Simulation summary

amorphous SiO2 with 4.1 OH per nm², reaction O-H* + Mo(C6H6)2 → O-Mo(C6H6)(C6H6·H)*, 1.45 nm² cell, gas at 10 Pa
functional: transition-state theory on r2SCAN+rVV10
remark: this method missed its lab check on sticking probabilities; a lower path may exist; one patch of a glass that a learned potential made; the slab has a lower form
activation energy of the reaction from the adsorbed state, from the local Arrhenius slope at 250 °C: 0.93 eV
log10(A / s⁻¹) for the reaction from the adsorbed state at 250 °C: 12.3
decadic logarithm of the rate coefficient in s⁻¹ for reaction out of the adsorbed state at 250 °C: 3.3
log10 of the reverse rate constant in s⁻¹ at 250 °C: 5.0

a-Al$_{2}$O$_{3}$ (7.2 OH/nm²), reaction C3H9OSi* + H2O → C3H10OSi + OH* at a full inhibitor layer of (dimethylamino)trimethylsilane (bound by SiMe3(NMe2) + H* → SiC3H9* + C2H7N; 2.7 per nm²), 1.11 nm² supercell, gas pressure 10 Pa
functional: transition-state theory on r2SCAN+rVV10
remark: this method missed its lab check on layers' densities and losses; a higher saddle may lie on the way; one patch of a glass that a learned potential made; other bonds change too; the slab has a lower form
activation energy of the reaction from the adsorbed state, from the local Arrhenius slope at 250 °C: 1.22 eV
log10(A / s⁻¹) for the reaction from the adsorbed state at 250 °C: 12.6
decadic logarithm of the rate coefficient in s⁻¹ for reaction out of the adsorbed state at 250 °C: 0.9
log10 of the reverse rate constant in s⁻¹ at 250 °C: 6.4
log10 of the reaction probability at 250 °C: -8.1

amorphous Si3N4 with 4.3 NH2 and 4.3 NH per nm², reaction N-H* + HBpin → N-B(pin)* + H2 (HBpin = pinacolborane), 1.16 nm² cell, gas at 10 Pa
functional: transition-state theory on rev-vdW-DF2//r2SCAN+rVV10
remark: this method missed its lab check on sticking probabilities; its edge-sharing tetrahedra may be unusually reactive; one patch of a glass that a learned potential made; the slab has a lower form
activation energy of the reaction from the adsorbed state, from the local Arrhenius slope at 250 °C: 0.88 eV
decadic logarithm of the rate coefficient in s⁻¹ for reaction out of the adsorbed state at 250 °C: 3.9
log10 of the reverse rate constant in s⁻¹ at 250 °C: -3.4
log10 of the reaction probability at 250 °C: -7.3

a-HfO$_{2}$ (6.7 OH/nm²), reaction OH* + Si(nBu)(OH)3 → C4H11O3Si* + H2O (Si(nBu)(OH)3 = butyltrihydroxysilane), 1.19 nm² supercell, gas pressure 10 Pa
functional: transition-state theory on optB88-vdW//r2SCAN+rVV10
remark: r2SCAN+rVV10 missed its lab check on sticking probabilities; a lower path may exist; one patch of a glass that a learned potential made; with estimated vibrations
activation energy of the reaction from the adsorbed state, from the local Arrhenius slope at 250 °C: 0.39 eV
decadic logarithm of the rate coefficient in s⁻¹ for reaction out of the adsorbed state at 250 °C: 9.0
log10 of the reverse rate constant in s⁻¹ at 250 °C: 7.6
log10 of the reaction probability at 250 °C: 0.0

Ru (0001), bare, reaction C4H10N* + H2O → BuNH2 + OH* at a full inhibitor layer of butylamine (bound by BuNH2 → C4H10N* + ½ H2; 2.5 per nm²), 1.57 nm² supercell, gas pressure 10 Pa
functional: transition-state theory on rev-vdW-DF2//r2SCAN+rVV10
remark: r2SCAN+rVV10 missed its lab check on layers' densities and losses; a higher saddle may lie on the way
activation energy of the reaction from the adsorbed state, from the local Arrhenius slope at 250 °C: 0.75 eV
decadic logarithm of the rate coefficient in s⁻¹ for reaction out of the adsorbed state at 250 °C: 4.0
log10 of the reverse rate constant in s⁻¹ at 250 °C: 2.1
log10 of the reaction probability at 250 °C: -6.2

Cu (111), bare, reaction [C6H3N3]H* + RuO4 → [C6H3N3]ORuO2(OH)* at a full inhibitor layer of benzotriazole (bound by benzotriazole → C6H4N3* + ½ H2; 4.7 per nm²), 1.48 nm² supercell, gas pressure 10 Pa
functional: transition-state theory on rev-vdW-DF2//r2SCAN+rVV10
remark: not checked against measurements; from a constrained structure, not a true saddle; the adsorbed precursor is ionized, so this holds only at about one per cell; with estimated vibrations
activation energy of the reaction from the adsorbed state, from the local Arrhenius slope at 250 °C: 0.74 eV
decadic logarithm of the rate coefficient in s⁻¹ for reaction out of the adsorbed state at 250 °C: 5.1

bare TiN(100) surface, reaction MoCl5 → MoCl4* + Cl* at a full inhibitor layer of trimethoxy(phenyl)silane (bound by SiPh(OMe)3 → SiC8H11O2* + CH3O*; 1.1 per nm²), less one molecule per cell,, 1.78 nm² supercell, gas pressure 10 Pa
functional: transition-state theory on rev-vdW-DF2//r2SCAN+rVV10
remark: not checked against measurements; with estimated vibrations
activation energy of the reaction from the adsorbed state, from the local Arrhenius slope at 400 °C: 0.84 eV
decadic logarithm of the rate coefficient in s⁻¹ for reaction out of the adsorbed state at 400 °C: 6.9
log10 of the reverse rate constant in s⁻¹ at 400 °C: 5.0
log10 of the site-normalised forward rate (s⁻¹) at 400 °C, reverse step neglected: 4.1

bare Ge(100), with buckled dimers (p(2×2)), reaction PCl3 → PCl2* + Cl*, 1.28 nm² cell, gas at 10 Pa
functional: transition-state theory on HSE06-D3(BJ)//r2SCAN+rVV10
remark: r2SCAN+rVV10 missed its lab check on sticking probabilities; a lower path may exist
activation energy of the reaction from the adsorbed state, from the local Arrhenius slope at 250 °C: 0.41 eV
decadic logarithm of the rate coefficient in s⁻¹ for reaction out of the adsorbed state at 250 °C: 9.0
log10 of the reverse rate constant in s⁻¹ at 250 °C: -4.0
log10 of the site-normalised forward rate (s⁻¹) at 250 °C, reverse step neglected: 4.3

W (110), bare, reaction Ru(tmm)(CO)3 → C7H5O3Ru* + H* (by C-H scission; Ru(tmm)(CO)3 = tricarbonyl(trimethylenemethane)ruthenium) at a full inhibitor layer of butylphosphonic acid (bound by BuPO3H2 → PC4H10O3* + ½ H2; 5.4 per nm²), less one molecule per cell,, 1.48 nm² supercell, gas pressure 10 Pa
functional: transition-state theory on rev-vdW-DF2//r2SCAN+rVV10
remark: not checked against measurements; an unconfirmed saddle; the reference layer relaxed to a lower form; with estimated vibrations
activation energy of the reaction from the adsorbed state, from the local Arrhenius slope at 250 °C: 1.82 eV
decadic logarithm of the rate coefficient in s⁻¹ for reaction out of the adsorbed state at 250 °C: -7.2
log10 of the reverse rate constant in s⁻¹ at 250 °C: 11.1
log10 of the reaction probability at 250 °C: -22.5